r2SCAN ΔSCF predicts that a complex of an O interstitial and a Ge-on-Al substitution in sapphire (Al<sub>2</sub>O<sub>3</sub>) (charge -1, atom: Al with 7 O at 1.85 to 2.20 Å, 2.1 Å from the defect) (remark: such values missed their lab check, which had only other elements) has an Al 2p core-level shift (CLS) referenced to the ideal bulk crystal of -0.08 eV, an initial-state Al 2p binding-energy shift with respect to the pristine crystal of -0.02 eV and a final-state relaxation contribution to the Al 2p BE shift from the perfect-lattice value of -0.06 eV.
r2SCAN ΔSCF gives an Al interstitial in wurtzite AlN (charge +3, atom: Al with 5 N at 1.82 to 2.15 Å and 5 Al at 2.39 to 2.50 Å, part of the defect) (remark: such values missed their lab check, which had only other elements) an Al 2p core-level shift (CLS) referenced to the ideal bulk crystal of 2.87 eV, an initial-state Al 2p binding-energy shift with respect to the pristine crystal of 3.15 eV and a final-state relaxation contribution to the Al 2p BE shift from the perfect-lattice value of -0.28 eV.
r2SCAN ΔSCF on HSE06 geometries gives an Al atom (bonded to 5 O at 1.75 to 2.18 Å; 0.1 Å into the amorphous InGa3Zn2O8 from the interface) in a stack of a-Al<sub>2</sub>O<sub>3</sub>/a-InGa<sub>3</sub>Zn<sub>2</sub>O<sub>8</sub> stack (remark: atoms' shifts narrowly missed their lab check; one small model of the interface; the frozen core made Al's shifts 12% off in test molecules; includes this model's interface dipole) an Al 2p CLS vs. mean BE inside a-Al<sub>2</sub>O<sub>3</sub> of -0.46 eV.
PBEsol ΔSCF on HSE06 geometries gives an Al atom (bonded to 3 O at 1.77 to 1.78 Å and 1 Si at 2.39 Å; 1.6 Å from the defect's centre; 2.0 Å into the amorphous Al2O3 from the interface) at an O vacancy (charge 0; 0.6 Å into the amorphous Al2O3 from the interface) in a stack of a-Al<sub>2</sub>O<sub>3</sub>/a-SiO<sub>2</sub> stack (remark: atoms' shifts narrowly missed their lab check; one small model of the interface; the frozen core made Al's shifts 12% off in test molecules) an Al 2p CLS vs. mean BE inside defect-free a-Al<sub>2</sub>O<sub>3</sub> of -0.91 eV, an aluminum 2p chemical shift excluding final-state screening, referred to the average photoemission line inside the amorphous Al<sub>2</sub>O<sub>3</sub> film without the defect of -0.63 eV and a final-state relaxation component of the aluminum 2p photoemission shift from the average line inside the amorphous Al<sub>2</sub>O<sub>3</sub> before the defect is introduced of -0.28 eV.
LAK ΔSCF on r2SCAN geometries gives an Al atom (bonded to 2 O at 1.82 to 1.84 Å and 4 Ti at 2.77 to 2.87 Å; in the electrode's outer plane) in a stack of amorphous HfO2 between Ti3AlC(001) electrodes (remark: atoms' shifts narrowly missed their lab check; one small model of the interface; the stack's own moments are left out; the frozen core made Al's shifts 12% off in test molecules) an Al 2p CLS vs. mean BE inside the electrode of 0.66 eV.
HSE06 ΔSCF gives an Al atom (bonded to 5 O at 1.82 to 1.97 Å; 1.6 Å from the defect's centre; 0.1 Å into the amorphous ZrO2 from the interface) at an O vacancy (charge +1; spin moment 1 μB; 1.7 Å into the amorphous ZrO2 from the interface) in a stack of a-ZrO<sub>2</sub>/a-Al<sub>2</sub>O<sub>3</sub> stack (remark: atoms' shifts narrowly missed their lab check; one small model of the interface; the mean of any spin-split line; includes a wider rearrangement of the stack; the carrier is trapped on other atoms nearby; the frozen core made Al's shifts 12% off in test molecules; includes this model's interface dipole) an Al 2p CLS vs. mean BE inside defect-free a-Al<sub>2</sub>O<sub>3</sub> of 0.43 eV.
HSE06 ΔSCF on r2SCAN geometries gives a complex of H in an interstitial position and an Al-on-Ti substitution in anatase TiO<sub>2</sub> (I4<sub>1</sub>/amd) (charge 0, atom: Al with 6 O at 1.85 to 1.96 Å, part of the defect) (remark: such values missed their lab check, which had only other elements) an Al 2p BE shift referenced to the aluminum-on-titanium defect with charge -1 of 0.11 eV.
PBEsol ΔSCF on HSE06 geometries gives an Al atom (bonded to 3 O at 1.72 to 1.77 Å and 1 N at 1.87 Å; bonded to the added N; 0.5 Å into the amorphous Al2O3 from the interface) at an O vacancy with added NH (charge +2; 1.4 Å into the amorphous InGaZnO4 from the interface) in a stack of a-Al<sub>2</sub>O<sub>3</sub>/a-InGaZnO<sub>4</sub> stack (remark: atoms' shifts narrowly missed their lab check; one small model of the interface; includes a wider rearrangement of the stack; the passivant doesn't stay bonded at the defect; the frozen core made Al's shifts 12% off in test molecules) a defect-induced shift in the Al 2p binding energy of the same atom of 0.55 eV, an Al 2p chemical shift due to initial-state effects, relative to the same atom in the defect-free system of 0.63 eV and a ΔE<sub>B</sub>^final(Al 2p), screening term only, vs. the same atom without the defect of -0.08 eV.
PBEsol ΔSCF on r2SCAN geometries gives a complex of H in an interstitial position and an Al-on-Hf substitution in ordered Hf<sub>0.5</sub>Zr<sub>0.5</sub>O<sub>2</sub> (Pc) (polar orthorhombic phase, Hf and Zr in alternate (001) planes, charge 0, atom: Al with 6 O at 1.87 to 2.03 Å, part of the defect) (remark: such values missed their lab check, which had only other elements) an Al 2p BE shift referenced to the aluminum-on-hafnium defect with charge -1 of -0.01 eV.
PBEsol ΔSCF on r2SCAN geometries predicts that an Al atom (bonded to 5 O at 1.78 to 1.95 Å; 3.3 Å into the amorphous Al2O3 from the electrode's outer plane) in a stack of amorphous Al2O3 between TaN(001) electrodes with 4.8 more O per nm² (remark: atoms' shifts narrowly missed their lab check; one small model of the interface; the stack has a lower, rebuilt form; the shift's zero is unsure by a few tenths of an eV; the frozen core made Al's shifts 12% off in test molecules) has a ΔBE(Al 2p) vs. the mean in amorphous Al<sub>2</sub>O<sub>3</sub> at 3–5.5 Å from the metal of -0.19 eV, an initial-state Al 2p binding-energy shift, referenced to the average in the a-Al<sub>2</sub>O<sub>3</sub> at 3–5.5 Å from the metal of -0.04 eV and a total minus initial-state Al 2p core-level shift (both relative to the mean line in amorphous Al<sub>2</sub>O<sub>3</sub> at 3 to 5.5 Å from the metal) of -0.15 eV.
PBEsol ΔSCF on HSE06 geometries gives an Al atom (bonded to 3 O at 1.69 to 1.72 Å; 2.1 Å from the defect's centre; 4.6 Å into the amorphous Al2O3 from the interface at the Ga face (0001) of Al0.25Ga0.75N) at an O vacancy (charge +2; 4.8 Å into the amorphous Al2O3 from the interface at the Ga face (0001) of Al0.25Ga0.75N) in a stack of Al<sub>0.25</sub>Ga<sub>0.75</sub>N(0001)–Al<sub>2</sub>O<sub>3</sub> interface structure (remark: atoms' shifts narrowly missed their lab check; one small model of the interface; the glass has partly ordered; includes a wider rearrangement of the stack; the frozen core made Al's shifts 12% off in test molecules; includes this model's interface dipole) a ΔBE(Al 2p) vs. the interior average of defect-free Al<sub>0.25</sub>Ga<sub>0.75</sub>N of 2.79 eV, an initial-state contribution to the Al 2p core-level shift relative to the mean line position inside defect-free Al<sub>0.25</sub>Ga<sub>0.75</sub>N of 2.08 eV and an Al 2p final-state shift vs. the average peak position in the interior of the pristine Al<sub>0.25</sub>Ga<sub>0.75</sub>N of 0.71 eV.
PBEsol ΔSCF on r2SCAN geometries gives a N-on-O substitution in rhombohedral LaAlO<sub>3</sub> (charge -1, atom: Al with 1 N at 1.90 Å and 5 O at 1.92 to 1.93 Å, 1.9 Å from the defect) (remark: such values missed their lab check, which had only other elements) an Al 2p core-level shift (CLS) referenced to the ideal bulk crystal of -0.52 eV.